Calculated properties

Crystal	Symmetry	System	Method	Remark	Result
TaSiP	P4/nmm, no. 129	-	HSEsol	-	density of electronic states g(E) within roughly 0.2 eV on either side of the Fermi level 0.175 states/eV per atom
Mo2O3	R-3c	-	HSE12s	-	density of electronic states g(E) within roughly 0.2 eV on either side of the Fermi level 0.111 states/eV per atom
TaPtCuZn	F-43m	-	r2SCAN	-	formation enthalpy -0.34 eV atom⁻¹
YSn2N3	P-3m1	-	vdW-DF2	-	single-crystal elastic constant C44 24.48 GPa; Voigt-Reuss-Hill Poisson ratio ν_VRH 0.396; longitudinal sound velocity v_l (polycrystalline) 4.725 km s⁻¹; transverse elastic wave velocity in the polycrystal 1.963 km s⁻¹; Debye temperature from elastic wave velocities 263.0 K
ScAl2N3	P-6m2	-1.5% uniaxial strain along [1-100]	r2SCAN	without LO-TO splitting	highest Γ-point phonon frequency 796 1/cm
HfSi5C6	R3, no. 146	+1.5% biaxial strain in the (0001) plane	r²SCAN+D3(BJ)	-	mean clamped-ion dielectric constant 7.930; directionally averaged long-wavelength refractive index 2.816; n_e − n_o 0.070
SiHF3	Cmc21, no. 36	at 1.5 GPa	DD-r²SCANH	-	calculated band gap 13.94 eV
Cs2Sn2Cl5I	Amm2, no. 38	+1% biaxial strain in the (001) plane	r2SCAN	-	lowest q = 0 optical phonon frequency ν_opt (minus sign if imaginary) -95.39 1/cm
Al3Rh2	P-3m1, no. 164	-	RPA@r²SCAN	-	formation enthalpy -0.81 eV atom⁻¹
KCO2H	Cmcm, no. 63	-	evGW0@r²SCAN	-	calculated band gap 8.78 eV
K2Na2SeTe	P4mm, no. 99	-	PBEsol	without LO-TO splitting	highest Γ-point phonon frequency 199 1/cm
BaSr3O4	Pm-3m, no. 221	+2% biaxial strain in the (001) plane	optB88-vdW	-	lowest q = 0 optical phonon frequency ν_opt (minus sign if imaginary) 73.05 1/cm
BaSrPt2Ni2	Imm2, no. 44	-	HISS+SOC	-	cell volume per atom 18.8 Å^3/atom
Ba2CuO2F	R-3m, no. 166	+2% biaxial strain in the (0001) plane	r2SCAN	-	calculated direct band gap 2.439 eV
Ba2NiN2	Fmmm, no. 69	-	PBE0	-	maximum site-projected spin moment 1.276 μB
LaY2Cd	Pmm2	-	HSE06	-	density of electronic states g(E) within roughly 0.2 eV on either side of the Fermi level 0.898 states/eV per atom; average v_F 2.636 10⁵ m/s